Simulation summary

Calculations on monoclinic gold in C2/m, no. 12 with PBEsol yield a ⟨d_NN⟩ (Au site, 12-fold coordination) of 2.887 Å.